DFT results

clean (111) surface of copper, MoO2Cl2 adsorbed on a full inhibitor layer of 3-hexyne (bound by hexyne → C6H9* + ½ H2; 2.7 per nm²), less one molecule per cell,, 1.48 nm² supercell, gas pressure 10 Pa
functional: transition-state theory on optB88-vdW//r²SCAN+rVV10
remark: not checked against measurements; with estimated vibrations
log10 of the equilibrium fractional coverage by the intact molecule at 400 °C, ignoring reactions: -3.8

clean (110) surface of tungsten, H2O adsorbed on a full inhibitor layer of 3-hexyne (bound by hexyne → C6H9* + ½ H2; 3.4 per nm²), 1.48 nm² supercell, gas pressure 10 Pa
functional: transition-state theory on r²SCAN+rVV10
remark: this method missed its lab check on layers' densities and losses
log10 of the equilibrium fractional coverage by the intact molecule at 250 °C, ignoring reactions: -8.7

clean (111) surface of platinum, tetrakis(dimethylamido)hafnium adsorbed on a full inhibitor layer of ethanol (bound by EtOH → C2H5O* + ½ H2; 4.2 per nm²), less one molecule per cell,, 1.67 nm² supercell, gas pressure 10 Pa
functional: transition-state theory on r²SCAN+rVV10
remark: not checked against measurements; with estimated vibrations
log10 of the equilibrium fractional coverage by the intact molecule at 250 °C, ignoring reactions: -3.7

non-crystalline HfO2 with 6.7 surface OH groups per square nanometer, butanethiol adsorbed, 1.19 nm² supercell, gas pressure 10 Pa
functional: transition-state theory on HSE06-D3(BJ)//r²SCAN+rVV10
remark: not checked against measurements; one patch of a glass that a learned potential made
log10 of the equilibrium fractional coverage by the intact molecule at 250 °C, ignoring reactions: -2.4

Cu2O(100) with 5.6 bridging OH/nm² (model of native copper oxide), HfCl4 adsorbed on a full inhibitor layer of (dimethylamino)trimethylsilane (bound by SiMe3(NMe2) + H* → SiC3H9* + C2H7N; 2.8 per nm²), less one molecule per cell,, 1.43 nm² supercell, gas pressure 10 Pa
functional: transition-state theory on HSE06-D3(BJ)//r²SCAN+rVV10
remark: not checked against measurements; with estimated vibrations
log10 of the equilibrium fractional coverage by the intact molecule at 250 °C, ignoring reactions: 0.0

clean (110) surface of molybdenum, tetraisopropoxohafnium adsorbed, 1.54 nm² supercell, gas pressure 10 Pa
functional: transition-state theory on r²SCAN+rVV10
log10 of the equilibrium fractional coverage by the intact molecule at 250 °C, ignoring reactions: 0.0

non-crystalline Al2O3 with 7.2 surface OH groups per square nanometer, HfCl4 adsorbed on a full inhibitor layer of ethanol (bound by EtOH + OH* → C2H5O* + H2O; 5.4 per nm²), 1.11 nm² supercell, gas pressure 10 Pa
functional: transition-state theory on rev-vdW-DF2//r²SCAN+rVV10
remark: not checked against measurements; one patch of a glass that a learned potential made; the slab has a lower form; with estimated vibrations
log10 of the equilibrium fractional coverage by the intact molecule at 250 °C, ignoring reactions: -7.2

amorphous SiO2 after drying, with exposed, strained Si and a free OH coverage of 1.4 per nm², HfCl4 adsorbed on a full inhibitor layer of aniline (bound by aniline → C6H6N* + H*; 1.4 per nm²), less one molecule per cell,, 1.45 nm² supercell, gas pressure 10 Pa
functional: transition-state theory on r²SCAN+rVV10
remark: not checked against measurements; one patch of a glass that a learned potential made; the slab has a lower form; with estimated vibrations
log10 of the equilibrium fractional coverage by the intact molecule at 250 °C, ignoring reactions: -0.4

Ge(100) (2×1) reconstructed surface with every dimer atom capped by one H, PH3 adsorbed, 1.28 nm² supercell, gas pressure 10 Pa
functional: transition-state theory on r²SCAN+rVV10
remark: not checked against measurements
log10 of the equilibrium fractional coverage by the intact molecule at 250 °C, ignoring reactions: -8.6

amorphous Si3N4 with 4.3×10¹⁴ cm⁻² NH2 and 4.3×10¹⁴ cm⁻² NH, HfI4 adsorbed on a full inhibitor layer of acetylacetone (enol) (bound by Hacac + NH2* → C5H7O2* + NH3; 3.4 per nm²), less one molecule per cell,, 1.16 nm² supercell, gas pressure 10 Pa
functional: transition-state theory on HSE06-D3(BJ)//r²SCAN+rVV10
remark: not checked against measurements; one patch of a glass that a learned potential made; the slab has a lower form; with estimated vibrations
log10 of the equilibrium fractional coverage by the intact molecule at 250 °C, ignoring reactions: 0.0

clean (0001) surface of ruthenium, tricarbonyl(2,3-dimethylbutadiene)ruthenium adsorbed on a full inhibitor layer of butanethiol (bound by BuSH → C4H9S* + ½ H2; 5.7 per nm²), 1.57 nm² supercell, gas pressure 10 Pa
functional: transition-state theory on rev-vdW-DF2//r²SCAN+rVV10
remark: not checked against measurements; with estimated vibrations
log10 of the equilibrium fractional coverage by the intact molecule at 250 °C, ignoring reactions: -11.6

a-WO3 surface (4.1 OH nm⁻²) representing the native oxide of tungsten, MoO2Cl2 adsorbed on a full inhibitor layer of (dimethylamino)trimethylsilane (bound by SiMe3(NMe2) + H* → SiC3H9* + C2H7N; 2.7 per nm²), 1.46 nm² supercell, gas pressure 10 Pa
functional: transition-state theory on HSE06-D3(BJ)//r²SCAN+rVV10
remark: not checked against measurements; one patch of a glass that a learned potential made; with estimated vibrations
log10 of the equilibrium fractional coverage by the intact molecule at 400 °C, ignoring reactions: -9.2

bare TiN(100) slab, bis(ethylcyclopentadienyl)ruthenium adsorbed on a full inhibitor layer of 3-hexyne (bound by hexyne → C6H9* + ½ H2; 2.8 per nm²), less one molecule per cell,, 1.78 nm² supercell, gas pressure 10 Pa
functional: transition-state theory on rev-vdW-DF2//r²SCAN+rVV10
remark: not checked against measurements; its electronic state is in doubt; with estimated vibrations
log10 of the equilibrium fractional coverage by the intact molecule at 250 °C, ignoring reactions: -6.5

non-crystalline TiO2 with 4.1 surface OH groups per square nanometer, RuO4 adsorbed, 1.46 nm² supercell, gas pressure 10 Pa
functional: transition-state theory on HSE06-D3(BJ)//r²SCAN+rVV10
remark: not checked against measurements; one patch of a glass that a learned potential made
log10 of the equilibrium fractional coverage by the intact molecule at 250 °C, ignoring reactions: -7.2

amorphous MoO3 with 4.1 OH per nm² (a model of molybdenum's native oxide), (ethylcyclopentadienyl)(pyrrolyl)ruthenium adsorbed, 1.46 nm² cell, gas at 10 Pa
functional: transition-state theory on rev-vdW-DF2//r²SCAN+rVV10
remark: not checked against measurements; one patch of a glass that a learned potential made
log10 of the equilibrium fractional coverage by the intact molecule at 250 °C, ignoring reactions: -2.4